Computed values

Q: What does HSE06-D3(BJ)//r2SCAN+rVV10 give for the reaction O-H* + SiH(NMe2)3 → O-SiH(NMe2)2* + HNMe2 (first ligand exchange) on amorphous SiO2 with 4.1 OH/nm² (1.45 nm² simulation cell) (remark: r2SCAN+rVV10 missed its lab check on barriers; a higher saddle may lie on the way; a lower path may exist; one patch of a glass that a learned potential made; the saddle covers only a later part of the step)?
A: The activation energy from the adsorbed state is 0.71 eV, the saddle-point energy relative to the separated reactants is -0.62 eV, the reverse barrier from the adsorbed products is 0.66 eV and the overall energy barrier including desorption (largest rise from any state to a later one) is 0.71 eV.

Task: estimate the HSE06-D3(BJ)//r2SCAN+rVV10 with a CCSD(T) cluster correction result for the etch step (*Si)(*SiH)SiCl2 + HCl(g) → (*Si)SiCl3 + *SiH2 (HCl breaking the Si-Si chain bond; once the site has reacted with 1 HCl) on Si(110), with one H on each top Si atom (1.25 nm² cell) (remark: r2SCAN+rVV10 missed its lab check on barriers).
Answer: activation energy from the adsorbed state 1.94 eV, relative TS energy (separated reactants = 0) 1.77 eV and energy barrier for the reverse reaction 1.26 eV